compound  symmetry  system  functional  remark  result
IrO2  P42/mnm  Pd_Ir defect  RPBE on r2SCAN geometries  not checked against measurements  Pd impurity formation energy, referenced to bulk Pd and bulk Ir 1.30 eV
NbSi2  P6222  Co_Nb defect, rich limits from the elemental reference phases or the onset of spontaneous vacancy formation, neglecting secondary compound phases  PBEsol on r2SCAN geometries  not checked against measurements  solution energy of Co under Nb-rich conditions, relative to bulk Co 2.03 eV; solution energy of Co under Si-rich conditions, relative to bulk Co 0.05 eV
interstitial Pd in amorphous TaB2  -  inserted into the largest voids, then relaxed, average over sites  RPBE on r2SCAN geometries  not checked against measurements; a learned potential made the glass; the glass settled further at some sites  solution energy relative to bulk Pd 0.73 eV
Mo3Si  Pm-3n  Ru on Mo's site  optB86b-vdW on r2SCAN geometries  not checked against measurements  Ru impurity formation energy, referenced to bulk Ru and bulk Mo 0.55 eV
WC  P-6m2  interstitial B, most stable site, B next to 3 C, B taken from α-rhombohedral B  PBEsol on rescaled r2SCAN geometries  not checked against measurements  solution energy E_sol excluding zero-point energy 0.72 eV
MoP  P-6m2  Mg on Mo's site, rich limits set by the pure elements or spontaneous vacancies, ignoring other compounds  RPBE on r2SCAN geometries  not checked against measurements  solution energy of Mg under Mo-rich conditions, relative to bulk Mg 1.56 eV; solution energy of Mg under P-rich conditions, relative to bulk Mg 0.30 eV
a-CaMgSi2O6  -  one triplet O2 molecule, guest in the most stable position of one cell, its centre 1.71 Å from the nearest atom of the empty glass, nearest guest–host pair O–Ca at 2.46 Å  r2SCAN+rVV10  not checked against measurements; a learned potential made the glass; bonds of the glass change; the search can miss sites where the gas takes an electron or reacts  incorporation energy relative to the isolated gas species (negative if bound) 0.33 eV; E_sol(with ZPE) − E_sol(without ZPE) 0.04 eV
Mo2N  I41/amd  Os_i defect  PBEsol on r2SCAN geometries  not checked against measurements; the host's order may not be its lowest; the perfect host can distort, which makes this less sure; a lower, disordered structure isn't counted  solution energy of Os relative to bulk Os 6.50 eV
NbB2  P6/mmm  Os on Nb's site  PBEsol on r2SCAN geometries  not checked against measurements  Os impurity formation energy, referenced to bulk Os and bulk Nb 3.71 eV
Nb2N  P-31m  Ta on Nb's site  RPBE on r2SCAN geometries  not checked against measurements  Ta impurity formation energy, referenced to bulk Ta and bulk Nb 0.02 eV
MoN  Pnma  In_i defect  RPBE on r2SCAN geometries  not checked against measurements; the perfect host can distort, which makes this less sure; it pushes an atom of Mo off its site  solution energy of In relative to bulk In 10.43 eV
additional Au atom in organosilicate glass (SiCOH) with a 25% fraction of CH2 bridging groups  -  q = -1, midgap Fermi level, mean over the most stable site in each supercell  r2SCAN+rVV10 on r2SCAN geometries  not checked against measurements; the glass is a bond-switching model  solution energy relative to bulk Au 2.59 eV; insertion energy relative to an isolated Au atom -1.23 eV